First-principles data

We ran LDA on tetragonal Sr<sub>2</sub>MgPd<sub>4</sub>Sb<sub>3</sub> (P-4m2) (ε<sub>biax</sub> = +2.4% in the (100) plane) and found that its density of electronic states g(E) within roughly 0.2 eV on either side of the Fermi level is 0.444 states/eV per atom.
When cubic Ba<sub>2</sub>NbMoO<sub>6</sub> (Fm-3m) (at p = 10 GPa) is calculated with LDA (remark: not the ground state; doubtful: the k-mesh, or the interpolation on it, may be too coarse), the density of electronic states g(E) within roughly 0.2 eV on either side of the Fermi level is 0.335 states/eV per atom.